DFT results

When heavily Al-doped 4H-SiC (P6_3mc) with 2.78% substitution on the C sublattice (1.3×10²¹ cm⁻³) (periodically repeated neutral dopants, k site coordinated by 4 Si, r2SCAN lattice constants of the pristine host, site symmetry 3m, no SOC) is calculated with LAK on r²SCAN geometries (remark: not checked against measurements; another form is close in energy, and other methods may prefer it), the shift on doping of the lowest level into which the valence band edge splits (majority spin) is -0.174 eV, the spectral weight of the lowest level into which the valence band edge splits (majority spin) is 78 %, the shift on doping of the second-lowest level into which the valence band edge splits (majority spin) is 1.392 eV and the spectral weight of the second-lowest level into which the valence band edge splits (majority spin) is 15 %. We ran RPBE ΔSCF on r²SCAN+rVV10 geometries on a Cl atom (bonded to Sn, and to Ru of the surface; Cl-Sn 2.73 Å, Cl-surface Ru 2.48 Å) of intact adsorbed SnCl4 on pristine RuAl(110) (θ = 1.00 nm⁻²) (remark: not checked against measurements; partly dissociated, with a bond stretched by over 18%; at best metastable, as a reacted form is lower) and found that its core-level Cl 2p3/2 binding-energy shift (relative to Cl bonded to Sn in gaseous SnCl4, after adding the adsorbate-free surface's work function) is -3.61 eV.